DFT results

| compound | symmetry | method | result |
|---|---|---|---|
| NiCo5Te12 | C2/m | r2SCAN+rVV10 | mean Bader charge (Ni) 0.04 e; mean Bader charge (Co) 0.09 e; mean Bader charge (Te) -0.04 e |
| orthorhombic AlGaMg4 | Amm2 | r2SCAN | bulk modulus 50 GPa |
| orthorhombic aluminium antimonate | Pnc2 | r2SCAN | quadrupole coupling size (Sb) 161 MHz; highest NQR line (Sb) 47.0 MHz |
| monoclinic MnLi2P2O7 | P2_1/c | r2SCAN+U | other spins edge below the valence band top 1.49 eV; other spins edge above the conduction band bottom 0.42 eV |
| monoclinic GaSrLiP2 | C2/m | r2SCAN | electron density of states mass 1.0 m_e; effective density of conduction states at 300 K 2.6e+19 per cm³; distance to the next conduction band 0.53 eV; hole mass 0.47 m_e; hole density of states mass 1.6 m_e; effective density of valence states at 300 K 4.9e+19 per cm³ |
| orthorhombic Mo14NbSc | Cmmm | r2SCAN | formation energy 0.00 eV/atom |
| rhombohedral OsCdCa2O6 | R3 | r2SCAN | mean Bader charge (Ca) 1.61 e; mean Bader charge (Cd) 1.33 e; mean Bader charge (Os) 2.54 e; mean Bader charge (O) -1.18 e |
| orthorhombic Na4P2Se6 | Cmce | r2SCAN+rVV10 | nearest neighbours (P–Se) 2.19 Å; nearest neighbours (Na–Se) 3.01 Å |
| orthorhombic LiK3As2O7 | C222_1 | r2SCAN | mean Bader charge (K) 0.87 e; mean Bader charge (Li) 0.90 e; mean Bader charge (As) 2.76 e; mean Bader charge (O) -1.29 e |
| orthorhombic Ni2TaSb2 | Pnma | r2SCAN+rVV10 | volume 19.1 Å³/atom |
| Li2PdH5 | Cmcm | r2SCAN | reflectance (450 nm) 41 %; reflectance (550 nm) 41 %; reflectance (633 nm) 41 %; reflectance (650 nm) 41 % |
| VW4Si3 | I4/mcm | r2SCAN | shear modulus 144 GPa; Young's modulus 368 GPa; Poisson ratio 0.28; density 13 g/cm³; hydrostatic bulk modulus 276 GPa; universal anisotropy index 0.03 |
| orthorhombic La2Si2I | Imma | r2SCAN+rVV10 | electrons per atom (filled shells, I 5p) 5.3; band centre from the Fermi level (filled shells, I 5p) -4.55 eV |
| orthorhombic Ga4AuRuY2 | Amm2 | r2SCAN | plasma frequency 3.63 eV; rms Fermi velocity 4.18 ×10⁵ m/s; resistivity times mean free path 16.6 ×10⁻¹⁶ Ω m²; lowest plasma frequency 2.73 eV; highest plasma frequency 4.53 eV; resistivity times mean free path along best axis 10.8 ×10⁻¹⁶ Ω m² |
| orthorhombic Ni5CaSi2 | Immm | r2SCAN | formation energy -0.46 eV/atom |
| monoclinic FeCoGe2O6 | C2/c | r2SCAN+U | log moment slope with log volume 0.02; hydrostatic bulk modulus 130 GPa |